Task: estimate the ωB97X-D3(BJ) result for gaseous BiI⁻ (doublet, anion of: bismuth monoiodide) (remark: a ground state's spin is unsure).
Answer: Bi–I interatomic distance 2.841 Å